Relaxed structures from a DFT study of SiH(NMe2)3 adsorbed on fluorinated β-Ga2O3(010), with 2.9 terminal F and 8.7 bridging F per nm²

They can include metastable forms and reference structures, such as a clean host or a free molecule. Learned potentials proposed many of the starting structures, and made any amorphous part.

A slab (C6F32Ga48H19N3O56Si), relaxed in r2SCAN+rVV10 with the first 48 atoms held:
165
Lattice="11.595 0 0 -2.9132 11.8541 0 0 0 31" pbc="T T F"
F 0.421 1.846 5.002
F 6.207 1.847 5.006
F 2.45 10.017 5.001
F 8.243 10.016 5
F 1.438 5.93 5.186
F 7.235 5.929 5.186
F 4.337 5.929 5.371
F 10.134 5.93 5.371
Ga 0.072 5.023 6.224
Ga 5.868 5.022 6.224
Ga 2.802 6.839 6.224
Ga 8.6 6.838 6.224
F 1.545 0.019 6.572
F 7.342 0.02 6.572
Ga 1.179 1.976 6.566
Ga 6.975 1.976 6.567
O 1.456 3.825 6.609
F 4.438 3.794 6.647
O 7.253 3.825 6.608
F 10.237 3.793 6.646
O 1.418 8.035 6.608
O 7.216 8.034 6.609
F -1.565 8.067 6.646
F 4.232 8.066 6.645
Ga 1.692 9.885 6.566
Ga 7.489 9.884 6.566
F 1.327 11.842 6.574
F 7.125 11.844 6.573
O 0.003 5.939 7.832
O 2.871 5.923 7.832
O 5.801 5.938 7.832
O 8.669 5.922 7.832
O 2.711 2.022 7.922
O 8.508 2.022 7.923
Ga 2.882 4.02 7.894
Ga 8.68 4.019 7.893
Ga -0.009 7.841 7.893
Ga 5.79 7.84 7.894
O 0.161 9.838 7.921
O 5.959 9.839 7.92
Ga 4.268 1.071 8.055
Ga 10.066 1.071 8.054
O 0.104 1.823 8.086
O 5.9 1.823 8.087
O 2.77 10.037 8.085
O 8.567 10.038 8.085
Ga -1.396 10.79 8.053
Ga 4.402 10.79 8.053
Ga -0.033 4.842 9.313
Ga 5.758 4.845 9.323
Ga 2.905 7.017 9.313
Ga 8.718 7.012 9.318
O 4.151 3.973 9.388
O 9.953 3.967 9.374
O -1.282 7.907 9.377
O 4.517 7.887 9.372
O 7.331 3.842 9.469
O 1.542 3.85 9.472
O 1.339 8.029 9.471
O 7.137 8.001 9.462
O 4.267 0.086 9.623
O 10.067 0.056 9.584
Ga 1.351 1.865 9.56
Ga 7.127 1.851 9.562
Ga 1.526 10.028 9.568
Ga 7.33 10 9.555
O -1.391 11.808 9.577
O 4.416 11.796 9.583
O 0.046 5.888 10.838
Ga 2.989 4.083 10.922
Ga 8.767 4.071 10.883
O 5.854 5.839 10.881
O 2.802 6.001 10.854
O 8.607 5.984 10.853
Ga -0.102 7.808 10.896
Ga 5.71 7.758 10.874
O 2.798 2.084 11.004
O 8.592 2.079 10.979
O 0.086 9.8 10.996
O 5.894 9.761 10.973
Ga 10.172 1.082 11.12
O 5.97 1.948 11.088
O 0.174 1.972 11.07
O 2.683 9.943 11.092
O 8.515 9.88 11.065
Ga -1.49 10.786 11.111
Ga 4.32 10.759 11.112
Ga 4.364 1.063 11.227
O 4.474 7.758 12.335
O 9.993 4.123 12.372
Ga 5.807 4.811 12.416
Ga 0.029 4.867 12.352
Ga 8.625 6.979 12.39
Ga 2.823 7.056 12.353
O -1.34 7.734 12.388
Ga 1.47 1.922 12.549
Ga 7.267 1.87 12.543
O 1.581 3.934 12.502
O 7.399 3.907 12.536
O 4.146 4.146 12.457
O 7.077 7.939 12.508
O 1.249 7.962 12.509
Ga 7.241 9.928 12.536
O 1.447 0.018 12.597
Ga 1.437 10.018 12.609
O 4.399 11.822 12.606
O 7.224 11.826 12.596
O 4.333 0.064 12.798
F 3.02 9.606 13.721
F -0.133 2.138 13.758
F 5.789 2.083 13.769
O 8.683 2.093 13.832
F 8.788 9.705 13.82
O 2.843 2.159 13.87
Ga 8.898 3.948 13.868
F 0.105 5.908 13.86
F 8.607 5.931 13.895
F 2.861 6.024 13.866
F 5.945 5.96 13.86
Ga -0.222 7.901 13.871
Ga 5.54 7.878 13.852
O 5.857 9.709 13.869
O -0.002 9.75 13.852
Ga 2.959 4.035 13.982
Ga 10.057 0.887 14.199
Ga -1.396 10.949 14.19
Ga 4.462 10.877 14.198
Ga 4.264 1.077 14.477
F 11.557 0.015 15.072
F 3.055 11.6 15.121
F 4.6 4.037 15.184
F 2.71 0.005 15.291
F 5.842 11.832 15.261
F 4.764 7.718 15.424
F 9.477 4.091 15.521
F -0.715 7.686 15.538
H 0.226 3.758 15.714
H 1.258 2.308 15.837
H 6.503 2.788 15.858
N 2.301 4.152 15.869
H 1.142 5.924 16.018
H 6.134 5.295 16.132
C 1.111 3.328 16.184
H 2.901 6.175 16.218
N 4.648 1.833 16.357
C 2.063 5.516 16.433
H 6.667 1.151 16.505
C 6.119 2.081 16.584
Si 3.865 3.534 16.746
C 5.989 5.377 17.203
H 1.811 11.742 17.198
H 0.955 3.319 17.266
H 3.165 0.715 17.404
C 4.242 0.844 17.399
H 5.857 6.438 17.438
H 1.944 5.429 17.517
H 6.249 2.494 17.585
N 4.833 4.611 17.647
H 6.899 5.027 17.708
H 3.047 3.002 17.882
H 4.556 1.206 18.38
C 4.636 4.777 19.077
H 4.46 5.832 19.32
H 3.784 4.197 19.427
H 5.526 4.456 19.636

A slab (C6F32Ga48H19N3O56Si), relaxed in r2SCAN+rVV10 with the first 48 atoms held:
165
Lattice="11.595 0 0 -2.9132 11.8541 0 0 0 31" pbc="T T F"
F 0.421 1.846 5.002
F 6.207 1.847 5.006
F 2.45 10.017 5.001
F 8.243 10.016 5
F 1.438 5.93 5.186
F 7.235 5.929 5.186
F 4.337 5.929 5.371
F 10.134 5.93 5.371
Ga 0.072 5.023 6.224
Ga 5.868 5.022 6.224
Ga 2.802 6.839 6.224
Ga 8.6 6.838 6.224
F 1.545 0.019 6.572
F 7.342 0.02 6.572
Ga 1.179 1.976 6.566
Ga 6.975 1.976 6.567
O 1.456 3.825 6.609
F 4.438 3.794 6.647
O 7.253 3.825 6.608
F 10.237 3.793 6.646
O 1.418 8.035 6.608
O 7.216 8.034 6.609
F -1.565 8.067 6.646
F 4.232 8.066 6.645
Ga 1.692 9.885 6.566
Ga 7.489 9.884 6.566
F 1.327 11.842 6.574
F 7.125 11.844 6.573
O 0.003 5.939 7.832
O 2.871 5.923 7.832
O 5.801 5.938 7.832
O 8.669 5.922 7.832
O 2.711 2.022 7.922
O 8.508 2.022 7.923
Ga 2.882 4.02 7.894
Ga 8.68 4.019 7.893
Ga -0.009 7.841 7.893
Ga 5.79 7.84 7.894
O 0.161 9.838 7.921
O 5.959 9.839 7.92
Ga 4.268 1.071 8.055
Ga 10.066 1.071 8.054
O 0.104 1.823 8.086
O 5.9 1.823 8.087
O 2.77 10.037 8.085
O 8.567 10.038 8.085
Ga -1.396 10.79 8.053
Ga 4.402 10.79 8.053
Ga -0.047 4.848 9.318
Ga 5.766 4.843 9.313
Ga 2.914 7.013 9.327
Ga 8.705 7.016 9.315
O 4.154 3.974 9.376
O 9.952 3.954 9.378
O -1.282 7.893 9.374
O 4.521 7.887 9.384
O 7.333 3.831 9.473
O 1.534 3.861 9.463
O 1.34 8.018 9.47
O 7.13 8.01 9.471
O 4.254 0.063 9.582
O 10.062 0.053 9.577
Ga 7.145 1.834 9.569
Ga 1.341 1.863 9.555
Ga 1.544 10.008 9.561
Ga 7.322 9.996 9.558
O -1.396 11.806 9.583
O 4.404 11.775 9.621
O 8.625 5.973 10.842
Ga 2.963 4.105 10.88
Ga 8.773 4.053 10.897
O 0.059 5.875 10.854
O 5.871 5.857 10.854
O 2.814 6.02 10.886
Ga -0.097 7.789 10.884
Ga 5.686 7.777 10.918
O 2.778 2.103 10.974
O 8.584 2.059 10.998
O 0.079 9.781 10.978
O 5.876 9.779 11.001
Ga 4.35 1.101 11.11
Ga 10.162 1.075 11.111
O 5.988 1.915 11.095
O 0.155 1.982 11.065
O 2.7 9.918 11.086
O 8.501 9.886 11.064
Ga -1.5 10.78 11.118
Ga 4.309 10.795 11.22
O 4.198 4.107 12.348
O 10.008 4.117 12.393
Ga 5.848 4.813 12.358
Ga 0.042 4.88 12.39
Ga 2.866 7.048 12.426
Ga 8.637 7.002 12.353
O -1.322 7.738 12.376
O 4.519 7.731 12.426
Ga 1.431 1.937 12.535
O 1.59 3.92 12.509
O 7.415 3.893 12.515
O 7.084 7.929 12.508
O 1.274 7.954 12.536
Ga 7.204 9.93 12.543
Ga 1.406 9.991 12.541
O 1.448 0.039 12.593
O 4.268 0.039 12.603
Ga 7.233 1.84 12.608
O 7.226 11.837 12.594
O 4.34 11.792 12.796
F 5.657 2.232 13.742
F 8.818 9.725 13.739
F -0.117 2.146 13.829
O -0.006 9.772 13.832
F 2.885 9.78 13.773
O 8.673 2.1 13.853
O 2.812 2.156 13.872
Ga 3.123 3.991 13.864
Ga 8.883 3.953 13.872
F 0.047 5.926 13.894
F 2.705 5.897 13.863
F 5.827 5.856 13.864
F 8.571 5.948 13.855
Ga -0.216 7.914 13.867
O 5.848 9.709 13.882
Ga 5.654 7.838 13.996
Ga 10.068 0.902 14.186
Ga 4.198 0.981 14.196
Ga -1.382 10.975 14.193
Ga 4.413 10.772 14.456
F 5.574 0.207 15.121
F 4.119 7.804 15.102
F -2.89 11.828 15.078
F 2.815 0.031 15.267
F 5.974 11.847 15.306
F 3.886 4.153 15.443
F -0.764 7.779 15.532
H 8.477 7.78 15.486
F 9.305 4.173 15.559
H 7.753 9.377 15.772
N 6.411 7.746 15.896
H 2.406 8.747 15.904
H 7.307 5.829 15.982
C 7.755 8.336 16.081
H 5.545 5.815 16.256
H 1.966 10.416 16.319
C 6.473 6.35 16.449
N 4.064 10.039 16.37
C 2.627 9.588 16.547
Si 5.041 8.507 16.886
H 6.404 0.069 17.131
H 8.059 8.255 17.125
H 5.211 11.578 17.32
H 4.133 7.497 17.432
C 4.22 11.152 17.366
H 6.66 6.402 17.526
H 7.097 10.519 17.543
H 2.485 9.293 17.589
N 5.859 8.997 18.333
H 4.032 10.77 18.369
C 6.841 10.053 18.494
H 7.768 9.665 18.936
H 6.467 10.84 19.162
H 4.75 7.644 19.503
C 5.481 8.443 19.621
H 6.356 8.028 20.138
H 5.047 9.212 20.277

A slab (C6F32Ga48H19N3O56Si), relaxed in r2SCAN+rVV10 with the first 48 atoms held:
165
Lattice="11.595 0 0 -2.9132 11.8541 0 0 0 31" pbc="T T F"
F 0.421 1.846 5.002
F 6.207 1.847 5.006
F 2.45 10.017 5.001
F 8.243 10.016 5
F 1.438 5.93 5.186
F 7.235 5.929 5.186
F 4.337 5.929 5.371
F 10.134 5.93 5.371
Ga 0.072 5.023 6.224
Ga 5.868 5.022 6.224
Ga 2.802 6.839 6.224
Ga 8.6 6.838 6.224
F 1.545 0.019 6.572
F 7.342 0.02 6.572
Ga 1.179 1.976 6.566
Ga 6.975 1.976 6.567
O 1.456 3.825 6.609
F 4.438 3.794 6.647
O 7.253 3.825 6.608
F 10.237 3.793 6.646
O 1.418 8.035 6.608
O 7.216 8.034 6.609
F -1.565 8.067 6.646
F 4.232 8.066 6.645
Ga 1.692 9.885 6.566
Ga 7.489 9.884 6.566
F 1.327 11.842 6.574
F 7.125 11.844 6.573
O 0.003 5.939 7.832
O 2.871 5.923 7.832
O 5.801 5.938 7.832
O 8.669 5.922 7.832
O 2.711 2.022 7.922
O 8.508 2.022 7.923
Ga 2.882 4.02 7.894
Ga 8.68 4.019 7.893
Ga -0.009 7.841 7.893
Ga 5.79 7.84 7.894
O 0.161 9.838 7.921
O 5.959 9.839 7.92
Ga 4.268 1.071 8.055
Ga 10.066 1.071 8.054
O 0.104 1.823 8.086
O 5.9 1.823 8.087
O 2.77 10.037 8.085
O 8.567 10.038 8.085
Ga -1.396 10.79 8.053
Ga 4.402 10.79 8.053
Ga -0.019 4.85 9.318
Ga 5.768 4.847 9.314
Ga 2.921 7.004 9.324
Ga 8.704 7.011 9.315
O 9.975 3.946 9.387
O 4.165 3.963 9.381
O -1.281 7.887 9.396
O 4.518 7.903 9.394
Ga 7.137 1.868 9.527
O 1.543 3.841 9.488
O 7.353 3.845 9.504
O 1.341 7.999 9.487
O 7.141 8.027 9.498
O 4.262 0.043 9.587
O 10.06 0.089 9.636
Ga 1.318 1.856 9.564
Ga 1.539 9.989 9.552
Ga 7.337 10.023 9.567
O -1.392 11.802 9.596
O 4.41 11.822 9.587
Ga 2.991 4.064 10.885
Ga 8.834 4.069 10.887
O 0.039 5.838 10.897
O 5.877 5.883 10.86
O 2.827 5.975 10.877
O 8.625 5.977 10.883
Ga -0.087 7.766 10.89
Ga 5.687 7.811 10.905
O 5.905 1.996 11.029
O 2.775 2.076 11.01
O 0.107 9.766 11.012
O 5.892 9.808 11.026
Ga 4.326 1.05 11.123
O 0.163 1.971 11.124
O 8.575 2.103 11.1
O 2.726 9.894 11.087
O 8.495 9.934 11.12
Ga -1.469 10.774 11.128
Ga 4.318 10.801 11.119
Ga 10.161 1.066 11.224
Ga 8.639 7.103 12.328
O 4.214 4.081 12.392
Ga 0.044 4.824 12.422
Ga 5.822 4.871 12.367
Ga 2.854 6.964 12.417
O -1.291 7.746 12.41
O 4.483 7.726 12.441
Ga 7.107 1.922 12.462
O 9.961 4.114 12.522
O 7.067 7.982 12.544
Ga 1.46 9.932 12.546
O 7.284 0.06 12.631
Ga 1.477 1.898 12.561
O 1.616 3.906 12.584
O 1.293 7.903 12.557
Ga 7.233 10.007 12.599
O -1.409 11.845 12.644
O 7.349 3.863 12.677
O 1.465 11.852 12.654
O 10.141 0.069 12.816
F 2.985 9.691 13.848
F 8.818 9.684 13.838
F -0.069 2.15 13.866
O 2.864 2.096 13.912
F 5.748 2.13 13.898
Ga 3.14 3.947 13.907
Ga 8.758 4.146 13.923
F 2.809 5.915 13.946
F 5.875 5.904 13.875
F 8.579 6.069 13.897
Ga -0.171 7.869 13.895
Ga 5.624 7.897 13.911
O 0.1 9.715 13.89
O 5.808 9.756 13.885
F 8.731 2.17 14.043
F 0.042 5.862 13.97
Ga -1.281 10.88 14.215
Ga 4.407 10.92 14.195
Ga 4.264 0.903 14.266
Ga 10.257 0.878 14.519
F 5.896 0.008 15.162
F -2.687 11.748 15.195
F 8.648 0.012 15.275
F 0.061 11.816 15.339
F 3.851 4.08 15.522
F 5.427 7.669 15.647
F -0.762 7.751 15.56
H 6.488 3.991 15.687
H 7.036 5.68 15.835
H -0.024 3.45 15.89
N 8.623 4.254 15.947
H 9.233 6.293 15.943
H 7.315 1.263 16.093
H 0.812 1.944 16.243
C 7.177 4.665 16.192
H -1.071 5.18 16.341
N 10.305 1.829 16.479
C 9.464 5.381 16.476
C -0.005 2.592 16.558
O 7.489 1.879 16.814
Si 8.825 2.748 16.963
H 11.247 0.095 17.261
H 6.98 4.637 17.265
H 9.486 0.114 17.458
C 10.389 0.718 17.494
H 9.233 5.524 17.53
H 0.184 2.917 17.58
H 10.509 1.141 18.493
N 8.874 3.195 18.602
H -0.894 4.269 18.634
H 7.019 2.277 19.011
C 9.965 3.843 19.31
C 7.843 2.749 19.537
H 9.579 4.66 19.929
H 10.48 3.139 19.979
H 7.459 3.605 20.101
H 8.257 2.03 20.255
